According to HSE06-D3(BJ)//r2SCAN+rVV10, the reaction O-AlCl2* + H2O2 → O-AlCl(OOH)* + HCl (co-reactant's ligand exchange; following O-H* + AlCl3 → O-AlCl2* + HCl; the grafted Al is bonded to one O and one OH of the surface) on α-cristobalite SiO2(101) with 4.9 single silanols per nm² (1.63 nm² cell) (remark: r2SCAN+rVV10 missed its lab check on barriers; a higher saddle may lie on the way) has a ΔE‡ relative to the adsorbed reactants of 1.31 eV, a TS energy relative to isolated reactants of 0.41 eV and an activation barrier for the reverse reaction, starting from the adsorbed products of 0.51 eV.